Simulation summary

Task: estimate the r²SCAN+rVV10 result for LiAgTe (P63mc).
Answer: magnetic moment 0.00 μB/atom